Compound  Space group  Functional  ΔE_f [eV atom⁻¹]
Li4CdAs2  Pmm2  r²SCAN+rVV10  -0.68
Li3BaCd2  P6/mmm  DFT (PBEsol)  -0.21